First-principles data

DyCo2B2 (I4/mmm) / DFT (r2SCAN) / percent change in lattice parameter a per 1% change in volume 0.23 / percent change in lattice parameter c per 1% change in volume 0.54
CoSb2O4 (P42/m) / r2SCAN+U / percent change in lattice parameter a per 1% change in volume 0.39 / percent change in lattice parameter c per 1% change in volume 0.21
AgZnAsO$_{4}$ (No. 82) / DFT (r2SCAN) / percent change in lattice parameter a per 1% change in volume -0.03 / percent change in lattice parameter c per 1% change in volume 1.06
La$_{3}$CuO$_{6}$ (No. 10) / DFT (r2SCAN) / percent change in lattice parameter a per 1% change in volume 0.28 / Δb/b (%) per 1% ΔV/V 0.27 / percent change in lattice parameter c per 1% change in volume 0.40
TmPdSn (No. 189) / DFT (r2SCAN) / percent change in lattice parameter a per 1% change in volume 0.28 / percent change in lattice parameter c per 1% change in volume 0.44
wurtzite ZnSe (No. 186) / DFT (r2SCAN) / percent change in lattice parameter a per 1% change in volume 0.35 / percent change in lattice parameter c per 1% change in volume 0.30
Sn$_{3}$GeO$_{8}$ (No. 71) / DFT (r2SCAN) / percent change in lattice parameter a per 1% change in volume 0.17 / Δb/b (%) per 1% ΔV/V 0.41 / percent change in lattice parameter c per 1% change in volume 0.42
α-As2Te3 (C2/m) / r2SCAN+rVV10 / percent change in lattice parameter a per 1% change in volume 0.51 / Δb/b (%) per 1% ΔV/V 0.08 / percent change in lattice parameter c per 1% change in volume 0.39
Dy$_{3}$Ni$_{13}$B$_{2}$ (No. 191) / DFT (r2SCAN) / percent change in lattice parameter a per 1% change in volume 0.36 / percent change in lattice parameter c per 1% change in volume 0.28
WRh3 (P63/mmc) / DFT (r2SCAN) / percent change in lattice parameter a per 1% change in volume 0.36 / percent change in lattice parameter c per 1% change in volume 0.27
Rh$_{3}$Te$_{4}$ (No. 12) / DFT (r2SCAN) / percent change in lattice parameter a per 1% change in volume 0.51 / Δb/b (%) per 1% ΔV/V 0.16 / percent change in lattice parameter c per 1% change in volume 0.33
Rb$_{3}$As (No. 194) / r2SCAN+rVV10 / percent change in lattice parameter a per 1% change in volume 0.33 / percent change in lattice parameter c per 1% change in volume 0.35
V2B3 (Cmcm) / DFT (r2SCAN) / percent change in lattice parameter a per 1% change in volume 0.40 / Δb/b (%) per 1% ΔV/V 0.30 / percent change in lattice parameter c per 1% change in volume 0.30
ScAlCO (P63mc) / DFT (r2SCAN) / percent change in lattice parameter a per 1% change in volume 0.35 / percent change in lattice parameter c per 1% change in volume 0.30
Ga$_{3}$AlN$_{4}$ (No. 6) / DFT (r2SCAN) / percent change in lattice parameter a per 1% change in volume 0.33 / Δb/b (%) per 1% ΔV/V 0.34 / percent change in lattice parameter c per 1% change in volume 0.33
ScCuSi (P-62m) / DFT (r2SCAN) / percent change in lattice parameter a per 1% change in volume 0.36 / percent change in lattice parameter c per 1% change in volume 0.27
Ti$_{4}$V$_{2}$O$_{9}$ (No. 9) / r2SCAN+U / percent change in lattice parameter a per 1% change in volume 0.32 / Δb/b (%) per 1% ΔV/V 0.32 / percent change in lattice parameter c per 1% change in volume 0.37
Na$_{4}$MgSi$_{2}$Se$_{6}$ (No. 5) / DFT (r2SCAN) / percent change in lattice parameter a per 1% change in volume 0.28 / Δb/b (%) per 1% ΔV/V 0.32 / percent change in lattice parameter c per 1% change in volume 0.39
ZrF4 (P42/m) / DFT (r2SCAN) / percent change in lattice parameter a per 1% change in volume 0.35 / percent change in lattice parameter c per 1% change in volume 0.30
Y$_{6}$N$_{5}$ (No. 12) / DFT (r2SCAN) / percent change in lattice parameter a per 1% change in volume 0.34 / Δb/b (%) per 1% ΔV/V 0.34 / percent change in lattice parameter c per 1% change in volume 0.33
Pt$_{2}$CdZn (No. 123) / DFT (r2SCAN) / percent change in lattice parameter a per 1% change in volume 0.33 / percent change in lattice parameter c per 1% change in volume 0.33
Sr$_{2}$ZnO$_{3}$ (No. 62) / DFT (r2SCAN) / percent change in lattice parameter a per 1% change in volume 0.28 / Δb/b (%) per 1% ΔV/V 0.30 / percent change in lattice parameter c per 1% change in volume 0.42
Co$_{2}$GeO$_{4}$ (No. 166) / r2SCAN+U / percent change in lattice parameter a per 1% change in volume 0.34 / percent change in lattice parameter c per 1% change in volume 0.32
Ti$_{4}$N$_{3}$ (No. 65) / DFT (r2SCAN) / percent change in lattice parameter a per 1% change in volume 0.38 / Δb/b (%) per 1% ΔV/V 0.29 / percent change in lattice parameter c per 1% change in volume 0.34
TiPtSi (Pnma) / DFT (r2SCAN) / percent change in lattice parameter a per 1% change in volume 0.39 / Δb/b (%) per 1% ΔV/V 0.34 / percent change in lattice parameter c per 1% change in volume 0.27
Zr$_{5}$Ge$_{3}$ (No. 193) / DFT (r2SCAN) / percent change in lattice parameter a per 1% change in volume 0.30 / percent change in lattice parameter c per 1% change in volume 0.39
CrB-type LaGa / DFT (r2SCAN) / percent change in lattice parameter a per 1% change in volume 0.33 / Δb/b (%) per 1% ΔV/V 0.36 / percent change in lattice parameter c per 1% change in volume 0.31
Pd$_{2}$Ga$_{2}$Al (No. 164) / DFT (r2SCAN) / percent change in lattice parameter a per 1% change in volume 0.38 / percent change in lattice parameter c per 1% change in volume 0.24
dhcp La (P63/mmc) / DFT (r2SCAN) / percent change in lattice parameter a per 1% change in volume 0.32 / percent change in lattice parameter c per 1% change in volume 0.35
tetragonal LaOF / DFT (r2SCAN) / percent change in lattice parameter a per 1% change in volume 0.32 / percent change in lattice parameter c per 1% change in volume 0.37
AgInSeS (No. 9) / r2SCAN+rVV10 / percent change in lattice parameter a per 1% change in volume 0.34 / Δb/b (%) per 1% ΔV/V 0.25 / percent change in lattice parameter c per 1% change in volume 0.32
La3Ru8B6 (Fmmm) / DFT (r2SCAN) (remark: In frozen waves, with the same functional and other k-points, the mode nearest to the one at 38i cm⁻¹ lies at 5, so that frequency is doubtful) / percent change in lattice parameter a per 1% change in volume 0.33 / Δb/b (%) per 1% ΔV/V 0.35 / percent change in lattice parameter c per 1% change in volume 0.32